First-principles data

MoWIrNi [Fmmm] was studied in HSE06, where its average DOS within approximately ±0.4 eV of the Fermi level equals 0.477 states/eV per atom, its arithmetic mean of the Voigt and Reuss shear moduli equals 147.1 GPa, its E<sub>Hill</sub> equals 382.3 GPa, its maximum zone-centre phonon frequency ω<sub>max</sub> of the modelled cell equals 246.1 cm^-1, its E<sub>mix</sub> (ref. Mo<sub>2</sub>IrNi and W<sub>2</sub>IrNi, both Pmmm) equals -4.667 meV/atom and its Hill-averaged Poisson ratio equals 0.299.

Within r2SCAN, magnesium mercury zinc telluride (MgHg<sub>3</sub>ZnTe<sub>5</sub>) [R3m] (pressure: 6 GPa) is found to have a volume change of -10.65 %.

Within SOGGA, L12 CoNi<sub>3</sub> [Pm-3m] is found to have a volume per atom of 10.3 Å³/atom.

GeIn<sub>2</sub>S<sub>2</sub>Te<sub>2</sub> [R3m] (using the SnIn<sub>2</sub>S<sub>2</sub>Te<sub>2</sub> cell parameters) was studied in optB88-vdW, where its calculated bandgap equals 0.00 eV.

V3Mo3Sn2 [R32] was studied in PBEsol, where its C<sub>33</sub> equals 323.3 GPa, its C<sub>44</sub> equals 111.9 GPa, its Hill-averaged Poisson ratio equals 0.296, its longitudinal sound speed in the polycrystalline material equals 6.106 km s⁻¹, its polycrystalline shear wave velocity equals 3.286 km s⁻¹ and its Debye characteristic temperature from elastic data equals 439.1 K.

Ba2MgSeO6 [Fm-3m] was studied in PBEsol (remark: without LO-TO splitting), where its highest phonon wavenumber at q = 0 (without LO–TO splitting) equals 664 cm^-1.

silver zinc lead oxide (Ag<sub>2</sub>ZnPbO<sub>4</sub>) [I-4] was studied in HSE06, where its calculated bandgap equals 0.33 eV.

Li3Ag3In2Al4Se12 [I-4] was studied in M06-SX, where its calculated bandgap equals 2.79 eV.

Within optB88-vdW, ZnMgY<sub>2</sub>Cs<sub>2</sub>Se<sub>6</sub> [Amm2] is found to have a hole effective mass (harmonic mean over directions) of 0.557 mₑ.

Mg2Mn5Se2Te5 [R3m] was studied in SevenNet-0 (machine-learned potential) (remark: not the ground state), where its bulk modulus K equals 42 GPa.

Al<sub>3</sub>In<sub>3</sub>P<sub>2</sub>As<sub>4</sub> [P3m1] was studied in rMS-RPBEl, where its average electron effective mass equals 0.07 mₑ.

Within HSE06, Ta<sub>2</sub>Si<sub>3</sub>C<sub>5</sub> [P3m1] is found to have a calculated bandgap of 0.00 eV.

Within MN15-L, the Y-Au-Ga compound Y<sub>3</sub>Au<sub>2</sub>Ga [P4/mmm] is found to have an average DOS within approximately ±0.2 eV of the Fermi level of 0.686 states/eV per atom.

Within SCAN+rVV10, barium hafnium sulfide (BaHfS<sub>3</sub>) [R-3c] is found to have an average electron effective mass of 0.32 mₑ.

Within PBEsol, MgLaScCd [F-43m] (-1% uniaxial strain along [100]) is found to have an average DOS within approximately ±0.2 eV of the Fermi level of 1.214 states/eV per atom, a mean carrier speed at the Fermi energy of 2.446 10⁵ m/s, an E<sub>strained</sub> − E<sub>unstrained</sub> of 0.426 meV/atom and a uniaxial stress (tension positive) of -0.542 GPa.

Within r2SCAN, scandium gallium nitride (Sc<sub>5</sub>Ga<sub>3</sub>N<sub>8</sub>) [R-3m] is found to have a volume per atom of 10.6 Å³/atom.

Within LDA, the Hf-Nb-Cr compound HfNbCr<sub>4</sub> [F-43m] (ε<sub>biax</sub> = +3% in the (110) plane) is found to have an average DOS within approximately ±0.2 eV of the Fermi level of 0.727 states/eV per atom.

Within rMS-RPBEl, Al<sub>2</sub>CTe [I-42d] is found to have a formation enthalpy of -0.20 eV/atom.

Within rev-vdW-DF2, titanium vanadium ruthenium nitride (TiV<sub>2</sub>RuN<sub>4</sub>) [P-3m1] is found to have a volume per atom of 9.1 Å³/atom.

Au<sub>2</sub>RbPSe<sub>4</sub> [I222] (pressure: 1.5 GPa) was studied in GW (G0W0@r2SCAN), where its calculated minimum direct energy gap equals 2.066 eV.

GaAgGeO<sub>4</sub> [I-4] was studied in r2SCAN+D3(BJ) (remark: doubtful: it includes the strain energy of another functional's geometry), where its formation enthalpy equals -1.53 eV/atom.

hafnium aluminum carbide (HfAlC<sub>2</sub>) [P4/mmm] (ε = +2.4% along [001], all other strain components zero) was studied in HSE06, where its lowest zone-centre optic mode frequency (negative when imaginary) equals 182.3 cm^-1.

ZnCuSi [F-43m] was studied in r2SCAN+D3(BJ), where its average DOS within approximately ±0.2 eV of the Fermi level equals 0.287 states/eV per atom and its mean carrier speed at the Fermi energy equals 10.95 10⁵ m/s.

ruthenium cobalt lead oxide (RuCoPbO<sub>6</sub>) [P312] was studied in HSE06 (remark: doubtful), where its bulk modulus K equals 196 GPa.